crystal	theory	remark	result
CuInSe2, doped with 10^20.7 cm⁻³ Zn, grown at 650 °C with anion share 1 and copper share 0.75	VASP (PBEsol with hybrid band edges)	-	log10 of the hole concentration in cm⁻³ 17.00; acceptor level above the valence band maximum 0.0386 eV; log10(compensating charge concentration [cm^-3]) 20.63; thermodynamic supersaturation -0.211 eV
ZnS–ZnSe alloy (15% ZnSe) doped with Na to 10^16.4 cm⁻³, grown at 1000 °C, anion share 1 and a hydrogen partial pressure of 10^−1 bar, with a post-growth anneal at 500 °C	HSE (33% exact exchange) defect energies in mass action	hydrogen from H2 or its compound with the anion, whichever gives it the lower chemical potential	log10 of the hole concentration in cm⁻³ 13.61
GaAs, doped with 10^19.3 cm⁻³ C, grown at 500 °C with anion share 0.2 and 10^−1 bar of hydrogen, annealed at 400 °C	our DFT code (r2SCAN)	-	log10 of the hole concentration in cm⁻³ 18.72; thermodynamic supersaturation 1.48 eV
Nb-doped WS2 (10^19.6 cm⁻³) grown at 1000 °C with an anion share of 0	our DFT code (r2SCAN)	-	log10 of the hole concentration in cm⁻³ 19.17; acceptor level above the valence band maximum 0.110 eV; thermodynamic supersaturation -0.408 eV
B-doped Si (10^19.55 cm⁻³) grown at 1200 °C	VASP (PBEsol)	-	log10 of the hole concentration in cm⁻³ 19.55; log10(compensating charge concentration [cm^-3]) 13.11; log10 concentration at the solubility limit (at./cm³) 20.22
Ga-doped Si (10^18.7 cm⁻³) grown at 1200 °C	VASP (PBEsol)	-	log10 of the hole concentration in cm⁻³ 18.70; log10(compensating charge concentration [cm^-3]) 13.52; log10 concentration at the solubility limit (at./cm³) 20.35; thermodynamic supersaturation -0.547 eV
GaSb with an AlSb content of 35% and silicon doping of 10^18.5 cm⁻³, for a growth temperature of 700 °C and an anion share of 0.67	VASP (PBEsol with hybrid band edges)	-	log10 of the hole concentration in cm⁻³ 18.49; log10 concentration at the solubility limit (at./cm³) 19.30; thermodynamic supersaturation -0.265 eV
GaP, doped with 10^15.4 cm⁻³ Be and 10^18 cm⁻³ N, grown at 600 °C with anion share 0.7	VASP (PBEsol)	-	log10 of the hole concentration in cm⁻³ 15.40; thermodynamic supersaturation 0.637 eV
Ag-doped ZnTe (10^17.62 cm⁻³) grown at 1000 °C with an anion share of 0.31	VASP (PBEsol)	-	log10 of the hole concentration in cm⁻³ 18.61; log10 concentration at the solubility limit (at./cm³) 19.70; thermodynamic supersaturation -0.739 eV
GaAs, doped with 10^18.7 cm⁻³ Be, grown at 600 °C with anion share 0.7	VASP (PBEsol with hybrid band edges)	-	log10 of the hole concentration in cm⁻³ 18.70; acceptor level above the valence band maximum 0.0202 eV; log10(compensating charge concentration [cm^-3]) 15.18; thermodynamic supersaturation -0.401 eV
Na-doped SnSe (10^19 cm⁻³) grown at 400 °C with an anion share of 1	VASP (PBEsol with hybrid band edges)	-	log10 of the hole concentration in cm⁻³ 19.03; log10(compensating charge concentration [cm^-3]) 13.09; thermodynamic supersaturation -0.223 eV
Nb-doped WSe2 (10^19.6 cm⁻³) grown at 740 °C with an anion share of 0.7	VASP (PBEsol with hybrid band edges)	-	log10 of the hole concentration in cm⁻³ 18.76; acceptor level above the valence band maximum 0.139 eV; log10 concentration at the solubility limit (at./cm³) 20.51; thermodynamic supersaturation -0.478 eV
GaAs, doped with 10^19.4 cm⁻³ Zn, grown at 1000 °C with anion share 0.5	our DFT code (r2SCAN)	-	log10 of the hole concentration in cm⁻³ 19.40; acceptor level above the valence band maximum 0.0222 eV; log10 concentration at the solubility limit (at./cm³) 20.75; thermodynamic supersaturation -0.802 eV
Na-doped SnS (10^20.37 cm⁻³) grown at 670 °C with an anion share of 1	VASP (PBEsol with hybrid band edges)	-	log10 of the hole concentration in cm⁻³ 20.37; acceptor level above the valence band maximum 0.00140 eV; log10(compensating charge concentration [cm^-3]) 16.57; thermodynamic supersaturation -0.0755 eV
Be-doped GaP (10^18.3 cm⁻³) grown at 900 °C with an anion share of 0	our DFT code (r2SCAN)	-	log10 of the hole concentration in cm⁻³ 18.20; acceptor level above the valence band maximum 0.0392 eV; log10 concentration at the solubility limit (at./cm³) 19.40; thermodynamic supersaturation -0.517 eV
CuI, doped with 10^15.1 cm⁻³ S and 10^15 cm⁻³ Cd, grown at 350 °C with anion share 0.75	VASP (PBEsol with hybrid band edges)	-	log10 of the hole concentration in cm⁻³ 19.14; acceptor level above the valence band maximum 0.327 eV; log10(compensating charge concentration [cm^-3]) 18.12; log10 concentration at the solubility limit (at./cm³) 18.38; thermodynamic supersaturation -0.212 eV
Zn- and O-doped GaSb (N_Zn = 10^20.4 cm⁻³, N_O = 10^15 cm⁻³, T_growth = 475 °C, anion share = 0.9)	VASP (PBEsol with hybrid band edges)	-	log10 of the hole concentration in cm⁻³ 20.40; thermodynamic supersaturation 0.598 eV
ZnTe with a CdTe content of 10% and arsenic doping of 10^17.85 cm⁻³, for a growth temperature of 1000 °C and an anion share of 0.5	VASP (PBEsol with hybrid band edges)	-	log10 of the hole concentration in cm⁻³ 17.75; acceptor level above the valence band maximum 0.0519 eV; log10(compensating charge concentration [cm^-3]) 14.89; thermodynamic supersaturation -0.657 eV
Al-doped 4H-SiC (10^20.7 cm⁻³) grown at 1900 °C with an anion share of 1	VASP (PBEsol with hybrid band edges)	-	log10 of the hole concentration in cm⁻³ 18.15; log10(compensating charge concentration [cm^-3]) 19.43; thermodynamic supersaturation 0.504 eV
Tl-doped SnO (10^17.5 cm⁻³) grown at 400 °C with an anion share of 1	VASP (PBEsol with hybrid band edges)	-	log10 of the hole concentration in cm⁻³ 17.48; thermodynamic supersaturation -0.230 eV
P- and Cl-doped ZnTe (N_P = 10^15.4 cm⁻³, N_Cl = 10^16 cm⁻³, T_growth = 475 °C, anion share = 0.45)	our DFT code (r2SCAN)	-	log10 of the hole concentration in cm⁻³ 16.45; acceptor level above the valence band maximum 0.0447 eV; log10(compensating charge concentration [cm^-3]) 16; thermodynamic supersaturation 0.255 eV
Cd-doped InSe (10^18 cm⁻³) grown at 650 °C with an anion share of 1	our DFT code (r2SCAN)	-	log10 of the hole concentration in cm⁻³ 17.78; acceptor level above the valence band maximum 0.0587 eV; log10(compensating charge concentration [cm^-3]) 15.06; thermodynamic supersaturation 0.0972 eV
ZnTe with a CdTe content of 10%, doped with 10^16.7 Cu atoms/cm³ and 10^17.4 O atoms/cm³, after growth at 700 °C with anion share 0	VASP (PBEsol)	-	log10 of the hole concentration in cm⁻³ 16.98; acceptor level above the valence band maximum 0.0621 eV; log10(compensating charge concentration [cm^-3]) 12.74; log10 concentration at the solubility limit (at./cm³) 17.80; thermodynamic supersaturation 0.667 eV
diamond (C), doped with 10^19 cm⁻³ B and 10^18.5 cm⁻³ N, grown at 1700 °C	VASP (PBEsol with hybrid band edges)	-	log10 of the hole concentration in cm⁻³ 16.02; log10 concentration at the solubility limit (at./cm³) 16.65; thermodynamic supersaturation 0.364 eV